* gas-phase proton-transfer reaction WCl$_{4}$F + HF → WCl$_{3}$F$_{2}$ + HCl: PW6B95-D3(BJ)//ωB97X-D3(BJ) (remark: the same calculation in ωB97M-V missed its lab check on activation energies; strong spin-orbit coupling is left out) activation enthalpy ΔH‡ at 298 K for the doublet pathway from isolated reactants 1.3 kJ mol⁻¹
* TiN(100) (clean surface), C atom (in C9H24N3Zr; bonded to 2 H, N and C; C-N 1.45 Å, C-C 1.53 Å; one of 2 alike) of the adsorbed product of the step Zr(NEtMe)4 → Zr(NEtMe)3* + NEtMe*, coverage 0.86 per nm²: r²SCAN ΔSCF on r²SCAN+rVV10 geometries (remark: its lab check passed, but had no case like this; the product may have lower forms; the hole is probably overscreened in this small cell) C 1s BE (vs. E$_{F}$, one-point calibration to experiment) 286.62 eV